{"formula": "InAl3P2As2", "sg": "Cmm2, no. 35", "xc": "PBE0", "frequency of the highest optical mode at Γ in the computed cell [cm⁻¹]": 413.3}